Simulation summary

rev-vdW-DF2 gives the band of the C-C stretch of CH2 bonded to C and N (mixed with the Si-O stretch of OH bonded to Si; one mode per cell) at the reacting site after the step O-H* + SiMe3(NC4H8) → O-SiMe2(NC4H8)* + CH4 on a-SiO2 with 4.1 surface OH sites per nm² (1.5 nm² cell) (remark: not checked against measurements; one small patch, and a learned potential made the glass; the product may have lower forms) an IIR per cell (E ⊥ surface) of 0.3 km/mol.